DFT results

ordered W₀.₈Mo₀.₂ [C2/m, no. 12] / r2SCAN / density of states within about 0.2 eV of the Fermi level: 0.427 states/eV per atom
MoNbTe₄ [P6̄m2, no. 187], V_Nb× defect, 24-atom host supercell, chemical potentials taken from the elemental phases / SevenNet-0 (machine-learned potential) (remark: doubtful: it includes the strain energy of another functional's geometry) / defect formation energy: 1.92 eV
cubic tantalum monocarbide / PBE / energy of formation: -0.66 eV/atom; vs experiment: formation enthalpy = -144.1 kJ/mol (298 K)
chalcopyrite LiInS2 [I-42d], Sb substituting for S, 25% Sb / LDA (remark: doubtful: the moment doesn't fit the electron count, so bands are partly filled on this k-mesh) / calculated widest gap near the Fermi level: 0.861 eV / calculated gap between filled and empty levels: 0.000 eV; vs experiment: undoped LiInS2 (orthorhombic, Pna21): band gap = 3.57 eV (direct)
Ti₃NbC₄ [R3̄m, no. 166] / LDA / lattice constant a: 3.052 Å / lattice constant c: 29.79 Å
Cs3RbBr2I2 [R-3m], Se substituting for I, 1 in 8 / PBEsol / calculated widest gap near the Fermi level: 3.076 eV / calculated gap between filled and empty levels: 0.000 eV
HfSeTe [P3m1], sheet, 3 layers / PBE+D3(BJ) / cleavage energy: 0.48 J/m2
In₂O₃ (indium sesquioxide) [Pbcn, no. 60] / LDA (remark: doubtful: it includes the strain energy of another functional's geometry) / energy of formation: -1.91 eV/atom; vs experiment: In2O3 (Ia-3): formation enthalpy = -221.3 kcal/mol, or -1.919 eV/atom (298 K)
GaInS₃ [C2/m, no. 12] / PET-OMAD-S (machine-learned potential) / bulk modulus: 61 GPa
SnTiSe₄ [P2/m, no. 10] / PBEsol (remark: doubtful: it includes the strain energy of another functional's geometry) / energy of formation: -0.68 eV/atom
ordered InAs₀.₅P₀.₅(112̄0) [P3m1, no. 156], 6.3 Å thick / BLYP / ionization energy: 5.08 eV
ordered K₀.₅Na₀.₅H(110) [P4/mmm, no. 123], 15.4 Å thick / optB88-vdW / calculated band gap: 2.84 eV